First-principles data

At the PBEsol+D3(BJ) level, Al-site Hg (HgAl) (site 1 of 2) in Al3GaAs4 (I-42m, no. 121) (1 in 12) (remark: doubtful: it includes the strain energy of another functional's geometry) shows a substitution energy of 1.40 eV. At the PBEsol level, N-site S (SN) (next to 1 C) in rutile-like CoC4N6 (1 in 24) shows a calculated largest energy gap near the Fermi level of 0.329 eV and a calculated energy of the lowest unoccupied state relative to the highest occupied state of 0.329 eV. According to r²SCAN, a neutral O interstitial defect (O_i) in Sn2Ge3 (Cm, no. 8) (30-atom cell, Sn-rich) (remark: doubtful: it includes the strain energy of another functional's geometry) has a formation energy of -1.81 eV. At the LDA level, the (100) surface of AgPdCaSi2 (I-4m2, no. 119) (6.3 Å film) shows a work function Φ of 4.10 eV. At the LDA level, the (001) surface of In4GeS3 (Pmmn, no. 59) (8.5 Å film) shows a work function Φ of 4.59 eV. According to rev-vdW-DF2, a neutral H interstitial defect (H_i) in AlRh3La2 (R-3m, no. 166) (24-atom cell, from the pure elements) (remark: doubtful: it includes the strain energy of another functional's geometry) has a formation energy of -0.02 eV. At the WC level, the (100) surface of GaSrN (P4/nmm, no. 129) (3.8 Å film) shows an IP of 2.49 eV. According to PBEsol, LiNa3Fr2P2 (Pm, no. 6) has a mean interatomic distance between sodium and its 6 nearest neighbouring atoms of 2.892 Å and a mean interatomic distance between lithium and its 6 nearest neighbouring atoms of 2.809 Å.